formula	system	theory	remark	log10 of the reactive sticking coefficient at 300 °C, neglecting site blocking by the layer
SiCl4* → SiCl3* + Cl* on O-precovered, Si-terminated tetragonal WSi2(112) (2.4 O/nm²)	1.24 nm² cell	harmonic transition-state theory on rev-vdW-DF2	this method missed its lab check on clean surfaces' barriers; the layer has a lower arrangement that the search missed; counts from the reactant's rearranged layer; the top may be too high, as its layer is in a higher form than the reactant's	-7.3